First-principles data

Q: What does r2SCAN+rVV10 give for cubic ZnS(110) covered by Bi₂Te₃(0001)?
A: The work of separation is 0.264 J/m², the shortest distance across is 3.27 Å and the interface dipole is -0.344 eV.

Q: What does r2SCAN+rVV10 give for Ni₃C(011̄2) covered by Pt(111)?
A: The work of separation is 4.28 J/m², the shortest distance across is 2.42 Å and the contact potential is 1.22 eV.

Q: What does r2SCAN+rVV10 give for Na₂Te(110) covered by LiOH(001)?
A: The work of separation is 0.331 J/m², the shortest distance across is 2.25 Å and the interface dipole is -1.54 eV.

Q: What does r2SCAN+rVV10 give for ScAlO₃(100) covered by cubic CdS(110)?
A: The work of separation is 0.693 J/m², the shortest distance across is 2.18 Å and the interface dipole is 0.752 eV.

Task: estimate the r2SCAN+rVV10 result for SiC(110) [F4̄3m] covered by GaSb(110).
Answer: work of separation 1.50 J/m², shortest distance across 2.07 Å and interface dipole -0.312 eV

Q: What does r2SCAN+rVV10 give for SrTiO₃(100) covered by Ge(100)?
A: The work of separation is 1.40 J/m², the shortest distance across is 1.97 Å and the interface dipole is 3.38 eV.

Q: What does r2SCAN+rVV10 give for As₂Se₃(010) covered by monoclinic HfO₂(101̄)?
A: The work of separation is 0.620 J/m², the shortest distance across is 1.87 Å and the interface dipole is -0.631 eV.

Task: estimate the r2SCAN+rVV10 result for MnF₂(100) covered by MgAl₂O₄(110).
Answer: work of separation 1.33 J/m², shortest distance across 1.91 Å and interface dipole -0.244 eV

Q: What does r2SCAN+rVV10 give for SeO₂(100) covered by hexagonal GaN(101̄0), coincidence cell 2?
A: The work of separation is 0.459 J/m², the shortest distance across is 2.03 Å and the interface dipole is 0.644 eV.

Task: estimate the r2SCAN+rVV10 result for P63/mcm Y5Ge3(0001) on P63/mmc Pt2B(0001).
Answer: work of separation 3.83 J/m², shortest distance across 2.55 Å and contact potential -3.08 eV

Task: estimate the r2SCAN+rVV10 result for ZnO(101̄0) covered by AlF₃(011̄2).
Answer: work of separation 0.961 J/m², shortest distance across 1.93 Å and interface dipole 1.77 eV

Task: estimate the r2SCAN+rVV10 result for rhombohedral LaAlO₃(0001) covered by PbO(100).
Answer: work of separation 0.394 J/m², shortest distance across 2.61 Å and interface dipole 0.0160 eV

Task: estimate the r2SCAN+rVV10 result for RbIO₃(112̄0) covered by ZrRu(110) (remark: this method failed a lab check: work of separation).
Answer: work of separation 3.35 J/m²

Task: estimate the r2SCAN+rVV10 result for BaZrO₃(110) covered by MnSb(101̄0) (remark: this method failed a lab check: work of separation).
Answer: work of separation 0.995 J/m²

Q: What does r2SCAN+rVV10 give for Na₂Te(110) covered by CsCl(110)?
A: The work of separation is 0.257 J/m², the shortest distance across is 2.74 Å and the interface dipole is -1.27 eV.

Task: estimate the r2SCAN+rVV10 result for monoclinic Ga₂O₃(100) covered by BeTe(110).
Answer: work of separation 0.478 J/m², shortest distance across 1.59 Å and interface dipole 0.934 eV